Simulation summary

According to vdW-DF-C09, Zr2Ti2PbAs (space group I4mm, No. 107) (remark: doubtful: it includes the strain energy of another functional's geometry) has a heat of formation of -0.6 eV/atom.